At the DFT-PBEsol level, ordered Hf0.75Ti0.25O2 [P2/m] (at 6 GPa) shows a theoretical smallest direct gap of 2.471 eV. According to r²SCAN+D3(BJ), ordered ZnTe0.25Se0.75 [P-43m] has a formation energy from the elements of -0.74 eV atom⁻¹.